| crystal | symmetry | case | theory | remark | result |
|---|---|---|---|---|---|
| Ti3 W5 | Im$\bar{3}$m | - | LDA | - | Poisson's ratio (Hill average) 0.382; longitudinal speed of sound in a polycrystal 4.759 km/s; transverse speed of sound in a polycrystal 2.082 km/s; elastic Debye temperature 283.2 K |
| Ga2 Lu1 Pd2 | I4/mmm | constrained to the LuPd$_{2}$Si$_{2}$ lattice | r²SCAN | - | density of states within about 0.2 eV of the Fermi level 0.543 states/eV per atom; Drude plasma energy (mean over directions) 5.379 eV; Drude plasma energy (in the basal plane) 5.137 eV; Drude plasma energy (along c) 5.833 eV; resistivity times mean free path, ρλ (mean over directions) 10.69 10⁻¹⁶ Ω m²; resistivity times mean free path, ρλ (in the basal plane) 9.986 10⁻¹⁶ Ω m² |
| LaRu2SiGeN | I4mm | - | LDA | doubtful: it includes the strain energy of another functional's geometry | energy of mixing from LaRu2Si2N and LaRu2Ge2N in the I4/mmm structure -0.805 meV/atom |
| Be2 Mg2 S1 Se3 | P3m1 | - | PBEsol | - | volume 20.5 Å³ per atom |
| Hg3 S1 Se2 | Cmc2$_{1}$ | - | LDA | - | calculated band gap 0.00 eV |
| TiCu3Al4 | P4/mmm | - | SevenNet-l3i5 (machine-learned potential) | doubtful: it relaxed to a cell whose proportions differ from the given one's by over 8% | volume 14.2 Å³ per atom |
| Ag3SbO4 | P-43n | +2% uniaxial strain along [110] | r²SCAN | - | volume 15.4 Å³ per atom |
| RbNaTeBr6 | P312 | - | PBEsol | - | elastic constant C33 7.82 GPa; elastic constant C44 4.88 GPa; Poisson's ratio (Hill average) 0.351; longitudinal speed of sound in a polycrystal 1.900 km/s; transverse speed of sound in a polycrystal 0.910 km/s; elastic Debye temperature 90.38 K |
| vanadium aluminum carbide | R$\bar{3}$m | constrained to the Ti$_{2}$AlC lattice | r2SCAN+SOC | - | density of states within about 0.2 eV of the Fermi level 0.889 states/eV per atom; mean Fermi velocity 2.386 10⁵ m/s |
| C1 Hf3 N3 Nb1 | Pm$\bar{3}$m | - | PBEsol | - | formation energy -1.51 eV per atom |
| Mg3 Pd2 | P$\bar{3}$m1 | - | LAK | - | formation energy -0.46 eV per atom |
| Cd1 Rh3 | P6$_{3}$/mmc | - | PBEsol | - | formation energy 0.10 eV per atom |